Simulation summary

r2SCAN+rVV10 gives initially bare amorphous HfO2, after adsorbing 5.0 HCl per nm² (1.20 nm² cell) (remark: a rebuilt layer, which a real surface needn't reach; from a provisional projection; one patch of a glass that a learned potential made) a back-bond strength as mean ICOHP before modification, Hf–O bonds that stay intact at surface Hf bonding to 1 added Cl of -5.31 eV and a mean ICOHP of remaining hafnium–oxygen back bonds after the modification at surface Hf attached to 1 added Cl of -4.49 eV.

r2SCAN+rVV10 predicts that hydroxylated bixbyite In2O3(111), with 3.4 bridging OH per nm², after replacing 0.6 OH per nm² by Br (1.78 nm² cell) (remark: from a provisional projection) has a back-bond strength as mean ICOHP before modification, In–O bonds that stay intact at surface In bonding to 1 added Br of -3.42 eV and a mean ICOHP of remaining indium–oxygen back bonds after the modification at surface In attached to 1 added Br of -3.52 eV.

r2SCAN+rVV10 predicts that restructured amorphous InGaZnO₄ bearing OH groups, of which 3.4 per nm² have been replaced with chlorine (1.16 nm² cell) (remark: a rebuilt layer, which a real surface needn't reach; from a provisional projection; one patch of a glass that a learned potential made) has a back-bond strength as mean ICOHP before modification, Ga–O bonds that stay intact at surface Ga bonding to 1 added Cl of -5.78 eV and a mean ICOHP of remaining gallium–oxygen back bonds after the modification at surface Ga attached to 1 added Cl of -5.94 eV.

r2SCAN+rVV10 predicts that initially bare wurtzite ZnO(10-10), after adsorbing 4.5 H per nm² (1.34 nm² cell) (remark: from a provisional projection) has a back-bond strength as mean ICOHP before modification, Zn–O bonds that stay intact at surface Zn bonding to 1 added H of -2.41 eV and a mean ICOHP of remaining zinc–oxygen back bonds after the modification at surface Zn attached to 1 added H of -1.51 eV.

r2SCAN+rVV10 gives fully dehydroxylated, siloxane-bridged α-quartz SiO₂(0001) following uptake of 1.4 HBr/nm² on the clean surface (1.44 nm² cell) (remark: a rebuilt layer, which a real surface needn't reach; from a provisional projection) a back-bond strength as mean ICOHP before modification, Si–O bonds that stay intact at surface Si bonding to 1 added Br of -9.12 eV and a mean ICOHP of remaining silicon–oxygen back bonds after the modification at surface Si attached to 1 added Br of -8.75 eV.

r2SCAN+rVV10 gives initially clean monoclinic ZrO₂(-111) with 10.5 HF per nm² adsorbed (1.33 nm² cell) (remark: a rebuilt layer, which a real surface needn't reach; from a provisional projection) an average ICOHP of uncleaved zirconium–oxygen back bonds before the surface is modified (raised surface Zr with 5 added F attached) of -3.30 eV and an ICOHP on the modified surface averaged over the intact backbonds to O neighbors of a raised surface Zr bearing 5 added F of -3.98 eV.

r2SCAN+rVV10 predicts that rearranged OH-terminated amorphous Al₂O₃ after adsorption of 1.8 HCl/nm² (1.11 nm² cell) (remark: a rebuilt layer, which a real surface needn't reach; from a provisional projection; one patch of a glass that a learned potential made) has a back-bond strength as mean ICOHP before modification, Al–O bonds that stay intact at surface Al bonding to 1 added Cl of -5.21 eV and a mean ICOHP of remaining aluminum–oxygen back bonds after the modification at surface Al attached to 1 added Cl of -5.19 eV.

r2SCAN+rVV10 gives a reconstruction of the fluorinated rutile TiO₂ (110) facet with terminally bound and bridging F atoms, after HF adsorption (7.0 molecules nm⁻²) (1.15 nm² cell) (remark: a rebuilt layer, which a real surface needn't reach; from a provisional projection; sensitive to the slab's thickness) an average ICOHP of uncleaved titanium–oxygen back bonds before the surface is modified (raised surface Ti with 2 added F attached) of -5.23 eV and an ICOHP on the modified surface averaged over the intact backbonds to O neighbors of a raised surface Ti bearing 2 added F of -2.75 eV.

r2SCAN+rVV10 gives TiN(111), with a full layer of O in the places of the next N, after adsorbing 6.5 Cl per nm² (0.93 nm² cell) (remark: a rebuilt layer, which a real surface needn't reach; from a provisional projection) an average ICOHP of uncleaved titanium–oxygen back bonds before the surface is modified (raised surface Ti with 1 added Cl attached) of -4.21 eV and an ICOHP on the modified surface averaged over the intact backbonds to O neighbors of a raised surface Ti bearing 1 added Cl of -5.64 eV.

r2SCAN+rVV10 gives MgO(111) pre-hydroxylated to 13.1 bridging OH/nm², with 6.6 OH/nm² subsequently displaced by Cl (0.92 nm² cell) (remark: from a provisional projection) a back-bond strength as mean ICOHP before modification, Mg–O bonds that stay intact at surface Mg bonding to 1 added Cl of -1.42 eV and a mean ICOHP of remaining magnesium–oxygen back bonds after the modification at surface Mg attached to 1 added Cl of -1.42 eV.